Computed values

Within DFT-PBEsol, PdFeGaAl (space group P4mm) is found to have a ρ of 8.450 g/cm³, an average distance from each atom to its closest neighbor of 2.501 Å, an a-axis length of 2.941 Å, a cell parameter along the c axis of 5.885 Å and an average nearest-neighbor distance at the 8-coordinate Fe site of 2.464 Å.
Within DFT-PBE, Cr2TaNbN2 (space group P4mm) (remark: doubtful) is found to have a ρ of 10.02 g/cm³, an average distance from each atom to its closest neighbor of 2.084 Å, an a-axis length of 3.020 Å, a cell parameter along the c axis of 7.376 Å and an average nearest-neighbor distance at the 5-coordinate Ta site of 2.188 Å.
In2NAs (space group Cm) was studied in DFT-r2SCAN, where its ρ equals 6.197 g/cm³, its average distance from each atom to its closest neighbor equals 2.325 Å, its a-axis length equals 14.53 Å, its b lattice parameter equals 3.899 Å, its cell parameter along the c axis equals 9.374 Å and its β (conventional cell) equals 105.4 degrees.
RuPdEuAs2 (space group P4/nmm) was studied in DFT-PBE, where its ρ equals 8.874 g/cm³, its average distance from each atom to its closest neighbor equals 2.658 Å, its a-axis length equals 4.297 Å, its cell parameter along the c axis equals 10.32 Å and its average nearest-neighbor distance at the 4-coordinate Ru site equals 2.480 Å.
MoSSe (space group P-3m1) (P-3m1 order with 10% unlike pairs) was studied in PBE+D3(BJ), where its ρ equals 6.200 g/cm³ and its average distance from each atom to its closest neighbor equals 2.444 Å.
Within DFT-PBE, Cu3AsP2Cl2 (space group Fmm2) is found to have a ρ of 4.003 g/cm³, an average distance from each atom to its closest neighbor of 2.310 Å, an a-axis length of 6.669 Å, a b lattice parameter of 8.052 Å, a cell parameter along the c axis of 12.31 Å and an average nearest-neighbor distance at the 2-coordinate As site of 2.290 Å.
SbVSe4 (space group P-6m2) (spins alternating (0001) planes) was studied in PBE+D3(BJ), where its ρ equals 6.075 g/cm³ and its average distance from each atom to its closest neighbor equals 2.655 Å.
Within DFT-PBEsol, L12 Ru3Nb (space group Pm-3m) (-0.8% biaxial strain in the (001) plane) is found to have a ρ of 11.61 g/cm³, an average distance from each atom to its closest neighbor of 2.701 Å, a shortest Nb–neighbor distance in the first coordination shell of 2.701 Å, a d_max from Nb to its first coordination shell of 2.724 Å and an ε⊥ (normal to the (001) plane) of 0.926 %.
PbGe (space group P63mc) was studied in DFT-PBEsol, where its ρ equals 7.434 g/cm³, its average distance from each atom to its closest neighbor equals 2.724 Å, its a-axis length equals 4.443 Å, its cell parameter along the c axis equals 7.313 Å and its minimum distance from Pb to any other atom equals 2.724 Å.
TiZrPb2O6 (space group P4/mmm) was studied in DFT-PBE, where its ρ equals 7.905 g/cm³, its average distance from each atom to its closest neighbor equals 2.162 Å, its a-axis length equals 4.101 Å, its cell parameter along the c axis equals 8.111 Å and its average nearest-neighbor distance at the 6-coordinate Zr site equals 2.079 Å.
Within DFT-PBE, IrMo3 (space group Pmm2) is found to have a ρ of 12.88 g/cm³, an average distance from each atom to its closest neighbor of 2.728 Å, an a-axis length of 2.728 Å, a b lattice parameter of 4.587 Å, a cell parameter along the c axis of 4.946 Å and an average nearest-neighbor distance at the 12-coordinate Mo site of 2.799 Å.
CuCoO4 (space group Amm2) was studied in rev-vdW-DF2, where its ρ equals 5.660 g/cm³, its average distance from each atom to its closest neighbor equals 1.889 Å, its a-axis length equals 3.847 Å, its b lattice parameter equals 2.831 Å, its cell parameter along the c axis equals 10.05 Å and its average nearest-neighbor distance at the 6-coordinate Co site equals 1.903 Å.
Within DFT-PBEsol, YScN2 (space group C2/m) is found to have a ρ of 5.266 g/cm³, an average distance from each atom to its closest neighbor of 2.263 Å, an a-axis length of 10.95 Å, a b lattice parameter of 3.311 Å, a cell parameter along the c axis of 9.322 Å and a β (conventional cell) of 115.0 degrees.
ZrSb2O (space group Cmmm) was studied in DFT-PBEsol, where its ρ equals 6.181 g/cm³, its average distance from each atom to its closest neighbor equals 2.565 Å, its a-axis length equals 5.830 Å, its b lattice parameter equals 5.862 Å, its cell parameter along the c axis equals 11.03 Å and its average nearest-neighbor distance at the 7-coordinate Sb site equals 3.045 Å.
ZnSnO2 (space group R3m) was studied in DFT-PBEsol, where its ρ equals 6.049 g/cm³, its average distance from each atom to its closest neighbor equals 2.052 Å, its a-axis length equals 3.287 Å, its cell parameter along the c axis equals 19.02 Å and its average nearest-neighbor distance at the 4-coordinate Sn site equals 2.336 Å.
Within DFT-PBE, Zn2Ta (space group Fd-3m) is found to have a ρ of 11.55 g/cm³, an average distance from each atom to its closest neighbor of 2.656 Å, an a-axis length of 7.103 Å and an average nearest-neighbor distance at the 16-coordinate Ta site of 2.977 Å.
ScTaCl8 (space group P2) was studied in PBE+D3(BJ), where its ρ equals 3.203 g/cm³, its average distance from each atom to its closest neighbor equals 2.342 Å, its a-axis length equals 6.120 Å, its b lattice parameter equals 7.270 Å, its cell parameter along the c axis equals 6.223 Å and its β (conventional cell) equals 107.5 degrees.
Within DFT-PBE, TaSiC2 (space group R3m) is found to have a ρ of 7.796 g/cm³, an average distance from each atom to its closest neighbor of 1.968 Å, an a-axis length of 3.210 Å, a cell parameter along the c axis of 16.68 Å and an average nearest-neighbor distance at the 4-coordinate Ta site of 2.086 Å.
TiHfSrBaO6 (space group F-43m) (-2.25% biaxial strain in the (001) plane) was studied in DFT-PBEsol, where its ρ equals 7.189 g/cm³, its average distance from each atom to its closest neighbor equals 2.116 Å, its shortest Sr–neighbor distance in the first coordination shell equals 2.783 Å, its d_max from Sr to its first coordination shell equals 2.835 Å and its ε⊥ (normal to the (001) plane) equals 1.368 %.
Au2B3 (space group P63/mmc) was studied in DFT-PBE, where its ρ equals 11.63 g/cm³, its average distance from each atom to its closest neighbor equals 2.079 Å, its a-axis length equals 3.038 Å and its average nearest-neighbor distance at the 7-coordinate Au site equals 2.560 Å.
NiCoHfSi2 (space group F222) (F222 order) was studied in DFT-PBE, where its ρ equals 8.673 g/cm³, its average distance from each atom to its closest neighbor equals 2.369 Å, its a-axis length equals 5.266 Å, its b lattice parameter equals 9.699 Å and its cell parameter along the c axis equals 15.85 Å.
In2PAs (space group R3m) was studied in DFT-PBE, where its ρ equals 4.981 g/cm³, its average distance from each atom to its closest neighbor equals 2.606 Å, its a-axis length equals 4.291 Å, its cell parameter along the c axis equals 21.04 Å and its average nearest-neighbor distance at the 4-coordinate In site equals 2.629 Å.
Within DFT-PBEsol, CrO2 (space group Pnma) (spins alternating (010) planes) is found to have a ρ of 4.592 g/cm³ and an average distance from each atom to its closest neighbor of 1.845 Å. As measured, CrO2 (rutile, P42/mnm) has a density of 4.89 g/cm³ (X-ray density).
Within DFT-PBEsol, Ir3RuGeSi3 (space group R3) is found to have a ρ of 12.99 g/cm³, an average distance from each atom to its closest neighbor of 2.493 Å, an a-axis length of 6.691 Å, a cell parameter along the c axis of 8.255 Å and an average nearest-neighbor distance at the 13-coordinate Ir site of 2.721 Å.